According to rev-vdW-DF2, a single B-for-Mo substitution 1.2 Å deep in the Si-terminated (10-11) slab of hexagonal MoSi2 (B moves off-site on relaxation) (remark: a host atom moved far off its site; metastable, as the impurity lies lower away from the site) has a height of B above the clean surface's top atoms of 0.07 Å, a displacement of B from the lattice site of 2.28 Å, a distance from B to the nearest Si of 1.98 Å, a Bader charge of B of -1.45 e and a largest displacement of a host atom of 1.33 Å.
According to r²SCAN+rVV10//rev-vdW-DF2, CH3N* dissociation to CH3* + N* at the (111) surface of iridium (remark: not checked against measurements) has a reaction energy (each species adsorbed separately) of 0.30 eV.
At the PBEsol ΔSCF on r²SCAN+rVV10 geometries level, a surface O atom (bonded to Si, and to Al of the adsorbate; 2.2 Å below the adsorbate-free surface's top heavy atom) beside reacted AlMe3 (split into C2H6Al (on O) and CH3 (on Si)) on amorphous SiO2 bearing 4.1 OH groups per square nanometer (0.69 nm⁻² coverage) (remark: its lab check passed, but had no case like this; one small patch, and a learned potential made the glass; the surface is metastable, as it has a lower form; other products may be lower) shows a core-level O 1s binding energy (from the vacuum level of the adsorbate-free surface, calibrated to one measured line) of 536.61 eV and a core-level O 1s binding-energy shift (relative to the substrate's own line) of -1.55 eV.
According to LAK on r²SCAN geometries, an O atom (bonded to 2 In and 1 Zn; 2.94 Å from the defect) at an O vacancy holding two H (charge +2; as one H on metal and a hydroxyl; the missing O was bonded to 2 In, 1 Ga and 1 Zn; nearest metals Zn at 2.0 Å, Ga at 2.1 Å, In at 2.6 Å, In at 2.7 Å and Ga at 3.3 Å) in low-density a-InGaZnO4 (ρ = 4.75 g/cm³) (remark: such values missed their lab check; a learned potential made the glass) has a quadrupole coupling C_Q of ¹⁷O of 5.30 MHz.